crystal & space group & system & functional & remark & result \\
\hline
Y4Co4InGa & C2/m, No. 12 & - & GGA-PBEsol & - & volume per atom 18.3 Å^3/atom \\
ScZr2N3 & P-3m1, No. 164 & - & r²SCAN & without LO-TO splitting & highest optical phonon frequency at Γ 540 cm-1 \\
CsScS2 & R-3m, No. 166 & - & r²SCAN & - & formation energy from the elements -1.97 eV per atom \\
ZrTiCo2Cu2In2 & P-4m2, No. 115 & -0.8% biaxial strain in the (110) plane & r²SCAN & - & εzz (z normal to the (110) plane) 1.048 % \\